Formula; Case; Functional; Shortest Mo–O bond length (central atom to ligand) [angstrom]; Maximum centre-to-ligand Mo–O distance [angstrom]; Distance from central Mo to ligand Cl [angstrom]; Cl-Mo-Cl bond angle [degrees]; Smallest ∠(Cl–Mo–O) [degrees]; Largest Cl–Mo–O bond angle [degrees]
gaseous MoO2Cl2(thf); name: dichlorodioxo(tetrahydrofuran)molybdenum; ωB97X-D3(BJ); 1.659; 2.381; 2.284; 125; 78; 114